Compound	Case	Method	Remark	Quadrupole coupling C_Q of ¹⁷O [MHz]	Field-gradient asymmetry η
melt-quenched amorphous InGaZnO4 (quench rate 3 K/ps)	O atom (bonded to 2 In and 1 Ga; 2.89 Å from the defect) at an O vacancy (charge +2; the missing O was bonded to 2 In, 1 Ga and 1 Zn; nearest metals In at 2.4 Å, In at 2.5 Å, Zn at 2.5 Å, Ga at 2.9 Å and Ga at 3.4 Å)	DFT (r2SCAN)	such values missed their lab check; a learned potential made the glass	5.62	0.44